Calculated properties

When Na$_6$OsO$_6$ (R$\bar{3}$, No. 148) is calculated with r²SCAN, the density ρ is 4.26 g/cm³, the decomposition energy ΔE$_d$ (compound minus competing phases) is 0 meV atom⁻¹ and the atomisation energy per atom is 3.99 eV/atom.

When CuCdCl4·4H2O (P-1) is calculated with r²SCAN+rVV10, the density ρ is 2.93 g/cm³, the decomposition energy ΔE$_d$ (compound minus competing phases) is -12 meV atom⁻¹ and the atomisation energy per atom is 3.36 eV/atom.

We ran GGA-PBE on Ta$_4$VB$_5$ (Cmcm, No. 63) and found that its density ρ is 12.57 g/cm³, its decomposition energy ΔE$_d$ (compound minus competing phases) is 24 meV atom⁻¹, its atomisation energy per atom is 7.72 eV/atom and its N(E$_F$) is 0.25 per eV per atom.

When RbZr2F9 (P-3m1) is calculated with GGA-PBE, the density ρ is 2.61 g/cm³, the decomposition energy ΔE$_d$ (compound minus competing phases) is -4 meV atom⁻¹ and the atomisation energy per atom is 5.57 eV/atom.

We ran r²SCAN on Cu$_2$V$_4$O$_{11}$ (C2/m, No. 12) and found that its density ρ is 4.20 g/cm³, its decomposition energy ΔE$_d$ (compound minus competing phases) is 24 meV atom⁻¹ and its atomisation energy per atom is 5.53 eV/atom.

We ran GGA-PBE on PdTa2S5 (C2/m) and found that its density ρ is 6.67 g/cm³, its decomposition energy ΔE$_d$ (compound minus competing phases) is -3 meV atom⁻¹, its atomisation energy per atom is 5.31 eV/atom and its N(E$_F$) is 0.34 per eV per atom.

When K$_2$MnBr$_6$ (Fm$\bar{3}$m, No. 225) is calculated with GGA-PBE, the density ρ is 3.54 g/cm³ and the atomisation energy per atom is 2.69 eV/atom.

When Ba2HgSn (Fm-3m) is calculated with r²SCAN, the density ρ is 6.55 g/cm³, the decomposition energy ΔE$_d$ (compound minus competing phases) is -33 meV atom⁻¹ and the atomisation energy per atom is 2.70 eV/atom.